{"compound": "rhombohedral PtZnAs2", "space_group": "R3m", "method": "PET-MAD-S 1.6 (machine-learned potential)", "volume [A^3/atom]": 22}
{"compound": "Si2GeSn", "space_group": "P3m1", "system": "-2.25% uniaxial strain along [1-100], other dimensions held", "method": "GFN1-xTB (tight binding)", "remark": "without LO-TO splitting", "highest Γ-point phonon frequency [cm-1]": 461}
{"compound": "cubic Pb2ScPS6", "space_group": "Fm-3m", "system": "at 2 GPa", "method": "optB86b-vdW", "computed Eg [eV]": 0.0}
{"compound": "triclinic GaAlSc2N4", "space_group": "P-1", "system": "P-1 order with 80% unlike pairs", "method": "AM05", "conduction-band effective mass [m₀]": 0.38}
{"compound": "monoclinic Co4ZrSrGe4", "space_group": "C2/m", "system": "+2.25% biaxial strain in the (010) plane", "method": "PBE+D2", "electronic density of states near the Fermi level (within about 0.2 eV) [states/eV per atom]": 0.665}
{"compound": "wurtzite beryllium oxide", "space_group": "P63mc", "system": "-0.8% uniaxial strain along [0001]", "lab value": "unstrained BeO (P63mc): band gap 10.4 eV", "method": "HSE06@PBE", "computed Eg [eV]": 9.5}
{"compound": "dolomite-type SrB2SnO6", "space_group": "R-3", "system": "+3% biaxial strain in the (0001) plane", "method": "DFT (PBE)", "remark": "without LO-TO splitting", "highest Γ-point phonon frequency [cm-1]": 1153}
{"compound": "cubic Ti2PbSrO6", "space_group": "Fm-3m", "system": "+1.5% uniaxial strain along [111]", "method": "DFT (PBE)", "E_strained − E_unstrained [meV atom⁻¹]": 2.071, "uniaxial stress (tension positive) [GPa]": 3.768}